{"formula": "GaPOS3", "sg": "P1", "case": "-2.4% uniaxial strain along [001]", "xc": "r2SCAN meta-GGA", "cell parameter a [angstrom]": 5.233, "b [angstrom]": 5.619, "cell parameter along the c axis [angstrom]": 5.543, "ρ_calc [g cm⁻³]": 2.838, "avg. NN distance rNN [angstrom]": 1.855, "smallest first-neighbour distance of sulfur [angstrom]": 2.039}
{"formula": "Ra2LaBiO6", "sg": "R-3, no. 148", "xc": "DFT (PBEsol)", "cell parameter a [angstrom]": 6.276, "cell parameter along the c axis [angstrom]": 15.19, "ρ_calc [g cm⁻³]": 8.613, "avg. NN distance rNN [angstrom]": 2.285}
{"formula": "Ti4HfC4", "sg": "I4/m, no. 87", "xc": "r2SCAN meta-GGA", "cell parameter a [angstrom]": 7.026, "cell parameter along the c axis [angstrom]": 4.303, "ρ_calc [g cm⁻³]": 6.535, "avg. NN distance rNN [angstrom]": 2.101}
{"formula": "Zr3Co2In3", "sg": "P-62m, no. 189", "xc": "r2SCAN meta-GGA", "cell parameter a [angstrom]": 7.258, "cell parameter along the c axis [angstrom]": 3.297, "ρ_calc [g cm⁻³]": 8.127, "avg. NN distance rNN [angstrom]": 2.766}
{"formula": "LaGa2Al2", "sg": "Fmmm, no. 69", "xc": "DFT (PBEsol)", "cell parameter a [angstrom]": 5.975, "b [angstrom]": 5.979, "cell parameter along the c axis [angstrom]": 11.11, "ρ_calc [g cm⁻³]": 5.564, "avg. NN distance rNN [angstrom]": 2.691, "average bond length from Ga to its 5 closest atoms [angstrom]": 2.585}
{"formula": "TiMoSi3C5", "sg": "P3m1, no. 156", "xc": "r2SCAN meta-GGA", "cell parameter a [angstrom]": 3.134, "cell parameter along the c axis [angstrom]": 13.41, "ρ_calc [g cm⁻³]": 4.194, "avg. NN distance rNN [angstrom]": 1.920, "smallest first-neighbour distance of carbon [angstrom]": 1.887, "longest center-to-vertex distance in the C coordination polyhedron [angstrom]": 2.119}
{"formula": "Ba2CuO3", "sg": "Immm, no. 71", "xc": "r2SCAN meta-GGA", "cell parameter a [angstrom]": 3.800, "b [angstrom]": 4.118, "cell parameter along the c axis [angstrom]": 13.05, "ρ_calc [g cm⁻³]": 6.279, "avg. NN distance rNN [angstrom]": 2.196, "average bond length from Cu to its 4 closest atoms [angstrom]": 1.987}
{"formula": "MgZnSe2", "sg": "R3m", "case": "at 3 GPa", "xc": "r2SCAN meta-GGA", "cell parameter a [angstrom]": 4.033, "cell parameter along the c axis [angstrom]": 19.84, "ρ_calc [g cm⁻³]": 4.414, "avg. NN distance rNN [angstrom]": 2.447, "smallest first-neighbour distance of selenium [angstrom]": 2.422, "longest center-to-vertex distance in the Se coordination polyhedron [angstrom]": 2.531}
{"formula": "AuGeAs2", "sg": "C2/m, no. 12", "case": "20 GPa", "xc": "r2SCAN meta-GGA", "cell parameter a [angstrom]": 10.86, "b [angstrom]": 3.515, "cell parameter along the c axis [angstrom]": 3.771, "ρ_calc [g cm⁻³]": 10.33, "avg. NN distance rNN [angstrom]": 2.479, "smallest first-neighbour distance of germanium [angstrom]": 2.578}
{"formula": "Ag3Al5", "sg": "Amm2", "xc": "r2SCAN meta-GGA", "cell parameter a [angstrom]": 2.987, "b [angstrom]": 7.950, "cell parameter along the c axis [angstrom]": 11.06, "ρ_calc [g cm⁻³]": 5.799, "avg. NN distance rNN [angstrom]": 2.725}
{"formula": "TaNbSi3C5", "sg": "P3m1, no. 156", "case": "4.5 GPa", "xc": "r2SCAN meta-GGA", "cell parameter a [angstrom]": 3.164, "cell parameter along the c axis [angstrom]": 13.47, "ρ_calc [g cm⁻³]": 5.946, "avg. NN distance rNN [angstrom]": 1.927, "smallest first-neighbour distance of tantalum [angstrom]": 2.015, "longest center-to-vertex distance in the Ta coordination polyhedron [angstrom]": 2.135}
{"formula": "Li2Ba2SbBi", "sg": "P-6m2, no. 187", "xc": "HSE06 hybrid DFT", "cell parameter a [angstrom]": 4.949, "cell parameter along the c axis [angstrom]": 9.194, "ρ_calc [g cm⁻³]": 5.274, "avg. NN distance rNN [angstrom]": 3.122}
{"formula": "Zr2S2SeTe", "sg": "P3m1, no. 156", "case": "+0.5% isotropic strain within the (0001) plane", "xc": "r2SCAN+D3(BJ)", "cell parameter a [angstrom]": 3.783, "cell parameter along the c axis [angstrom]": 12.36, "ρ_calc [g cm⁻³]": 4.912, "avg. NN distance rNN [angstrom]": 2.664, "smallest first-neighbour distance of zirconium [angstrom]": 2.589, "longest center-to-vertex distance in the Zr coordination polyhedron [angstrom]": 2.896}
{"formula": "Fe2CoB2", "sg": "P2/m, no. 10", "xc": "r2SCAN meta-GGA", "cell parameter a [angstrom]": 2.905, "b [angstrom]": 2.909, "cell parameter along the c axis [angstrom]": 5.451, "ρ_calc [g cm⁻³]": 7.187, "avg. NN distance rNN [angstrom]": 1.993, "average bond length from Co to its 2 closest atoms [angstrom]": 2.129}
{"formula": "LaYGaAl", "sg": "F-43m, no. 216", "xc": "r2SCAN meta-GGA", "cell parameter a [angstrom]": 7.380, "ρ_calc [g cm⁻³]": 5.362, "avg. NN distance rNN [angstrom]": 3.196}
{"formula": "Ga2BAs2Sb", "sg": "Imm2, no. 44", "xc": "r2SCAN meta-GGA", "cell parameter a [angstrom]": 3.898, "b [angstrom]": 11.63, "cell parameter along the c axis [angstrom]": 5.588, "ρ_calc [g cm⁻³]": 5.532, "avg. NN distance rNN [angstrom]": 2.248}